formula & symmetry & functional & elongation of the Wulff shape & flatness of the Wulff polyhedron & largest {hkl} Wulff area fraction [%] & mean surface energy of the equilibrium morphology [J m⁻²] & E_form (5 nm NP) [eV atom⁻¹] & sphericity of the equilibrium crystal shape \\
\hline
Cu₆La₅ & Cmmm & r²SCAN & 1.08 & 1.324 & 41 & 0.84 & 0.013 & 0.90 \\
CuGaMn & P6₃/mmc & r²SCAN & 1 & 1.24 & 64 & 1.39 & -0.037 & 0.93 \\